DFT results

NiCu4 in I4/m / DFT-HSE06 (remark: doubtful: it includes the strain energy of another functional's geometry) / enthalpy of formation: 0.1 eV/atom